First-principles data

formula, space group, case, theory, remark, result
orthorhombic Sb2Se3, Pnma, "Sn on Se's site, on the 4c site with 3 Sb neighbours at a mean 2.87 Å", r2SCAN+rVV10, -, "distance from the Sn atom to its nearest neighbour, Se (charge +4) 2.69 Å; displacement of the Sn atom from the lattice site (charge +4) 1.57 Å; distance from the Sn atom to its nearest neighbour, Se (charge +2) 2.64 Å; displacement of the Sn atom from the lattice site (charge +2) 1.58 Å; distance from the Sn atom to its nearest neighbour, Se (charge 0) 2.82 Å; displacement of the Sn atom from the lattice site (charge 0) 0.73 Å"
alpha-Al2O3, R-3c, "C migration by the interstitial mechanism, path: the lowest for long-range travel, charge +4", DFT-PBEsol, depends on the cell's size; a rival form or path lies close; not checked against measurements, migration volume (positive if pressure raises the barrier) 4.0 Å³; slope of the migration barrier with tensile biaxial strain in the (001) plane -281 meV/%; slope of the migration barrier with tensile strain under uniaxial stress along [100] (minimum over orientations) -178 meV/%; slope of the migration barrier with tensile strain under uniaxial stress along [100] (maximum over orientations) 2 meV/%
gas-phase reaction Al(C2H5)2F + HF → Al(C2H5)F2 + C2H6, -, -, ωB97M-V//ωB97X-D3(BJ), -, reaction enthalpy at 298 K -194.2 kJ/mol; Gibbs energy of reaction at 100 °C and 1 bar -195.2 kJ/mol; Gibbs energy of reaction at 200 °C and 1 bar -195.7 kJ/mol; Gibbs energy of reaction at 300 °C and 1 bar -196.0 kJ/mol; Gibbs energy of reaction at 400 °C and 1 bar -196.2 kJ/mol
HfZrO4 (HZO), Pc, "defect pair of a H interstitial and an Al-on-Zr substitution (H_i–Al_Zr), polar orthorhombic phase, Hf and Zr in alternate (001) planes, charge -1, spin 1/2, about C1 symmetry, nucleus: O with 2 Zr at 2.11 to 2.30 Å and 2 Hf at 2.13 to 2.17 Å, 2.3 Å from the atom with the most spin", DFT-HSE06, this charge is never the stable one, net p spin on the atom (in its PAW sphere) 0.021 electrons
the reaction Al(CH3)2Cl* → Al(CH3)2* + Cl* on Al-terminated RuAl(100) precovered with 16.7 O per nm², -, 1.07 nm² cell, harmonic transition-state theory on rev-vdW-DF2, "this method missed its lab check on clean surfaces' barriers; the surface itself rearranges; the layer rearranges into a lower form than its reference; it may split as it lands; the layer has a lower arrangement that the search missed; counts from the reactant's rearranged layer; may be too fast, as any rise to the separated fragments isn't counted", log10 of the forward rate constant in s⁻¹ (200 °C) 10.2; log10 of the forward rate constant in s⁻¹ (300 °C) 10.6; log10 of the forward rate constant in s⁻¹ (400 °C) 10.9
β-Si3N4(0001) with 6.0 NH2 and 6.0 NH per nm², -, "etch step (*N)2(*NH)Si(CH3) + HF(g) + H2O(g) → (*N)2SiF(CH3)···*NH2 + H2O(g) (HF adding across the Si-N back bond (to *NH), with H2O as the proton's relay), 1.50 nm² cell", r2SCAN+rVV10, this method missed its lab check on barriers; a better way to the gas may need less; a proton is already shared or passed in the adsorbed state, "overall barrier (largest rise from any state to a later one, desorption included) 2.00 eV"
"the aqueous cleavage of the Si-Ge bond of Si(OH)2-Ge on an edge of a ten-atom cage cut from silicon and capped with H, as on a (100) face, with Si elsewhere (a cluster model of SiGe) by F⁻", -, "3 further explicit waters, etchant at 1 mol/L, associative path", ωB97M-V/SMD//B3LYP-D4, this method missed its lab check; ωB97M-V's barriers for Ge and SiGe are far above those from measured etch rates, gas-phase electronic part of the Gibbs energy barrier at 25 °C -161.1 kJ/mol; continuum solvation part of the Gibbs energy barrier at 25 °C 119.2 kJ/mol; zero-point part of the Gibbs energy barrier at 25 °C 14.0 kJ/mol; thermal enthalpy part of the Gibbs energy barrier at 25 °C -4.3 kJ/mol; entropic (-TΔS) part of the Gibbs energy barrier at 25 °C 66.2 kJ/mol
the gas-phase ligand exchange Ni(dmap)2 + Si2H6 → NiH(dmap) + CH3N(CH3)CH2CH(CH3)OSiH2SiH3, -, dmap: 1-dimethylamino-2-propoxide, transition-state theory with Eckart tunneling on r2SCAN-D4//ωB97X-D3(BJ), "not checked against measurements; needs a change of spin, so may be far slower; a path in another spin may be far faster", "log10 of the rate constant in cm³ molecule⁻¹ s⁻¹ (100 °C, triplet path, high-pressure limit) -20.3; log10 of the rate constant in cm³ molecule⁻¹ s⁻¹ (200 °C, triplet path, high-pressure limit) -17.6; log10 of the rate constant in cm³ molecule⁻¹ s⁻¹ (300 °C, triplet path, high-pressure limit) -16.8; log10 of the rate constant in cm³ molecule⁻¹ s⁻¹ (400 °C, triplet path, high-pressure limit) -16.4"
rutile titanium dioxide, -, "O vacancy (V_O), μ_tot(q = +1) = 1 μB, μ_tot(q = 0) = 2 μB", DFT-HSE06, depends on the cell's size; such values missed their lab check, "relaxation energy (charge +1, from the geometry of charge 0) 0.92 eV; Huang Rhys factor (charge +1, from the geometry of charge 0) 21; effective phonon energy (charge +1, along the +1/0 configuration coordinate) 36 meV; effective phonon energy (charge 0, along the +1/0 configuration coordinate) 33 meV"
amorphous oxide of Ga and Zn in the atomic ratio 2:1, -, "O atom (bonded to 4 Ga; 2.79 Å from the defect) at an O vacancy holding one H (charge +1; as H on metal; the missing O was bonded to 2 Ga and 1 Zn; nearest metals Ga at 1.7 Å, Zn at 3.0 Å, Ga at 3.0 Å, Ga at 3.2 Å and Ga at 3.5 Å)", DFT-r2SCAN, "not checked against measurements; a learned potential made the glass; includes a lasting rearrangement of the glass; without the cell's charged background, about 0.2 eV higher per unit of positive charge; with the core hole its sign may differ", initial-state O 1s binding-energy shift (relative to its element's mean in the defect-free film) 0.12 eV; initial-state O 1s binding-energy shift (relative to the same atom without the defect) -0.10 eV
the aqueous cleavage of the Y-O bond of Y(OH)2(H2O)-OY(OH)2(H2O) (a cluster model of Y2O3) by HF with H3O⁺, -, "3 further explicit waters, etchant at 1 mol/L, its parts already together, an alternative to the lowest path found, a path on which the metal first binds the new group", ωB97M-V/SMD//B3LYP-D4, "this method missed its lab check; the metal has fewer neighbors than in many solids, so may react far more easily than its film; the metal may hold too few waters; ωB97M-V's barriers on metals are below measured ones; forms with a further bridge, which can be much lower, were left out", Gibbs energy barrier at 25 °C (largest rise from the reactants or any minimum reached first) 47.0 kJ/mol
monoclinic HfO2, P21/c, "Nb on Hf's site next to interstitial H, net spin 1 μB at charge -1 and 2 μB at charge -2, in a metastable form at charge -1", DD-r2SCAN, the pair isn't bound at some charges; the host also self-traps holes; such values missed their lab check, vertical emission energy if radiative (hole capture at charge -2) 4.07 eV; vertical photoionization energy (hole release from charge -1) 6.10 eV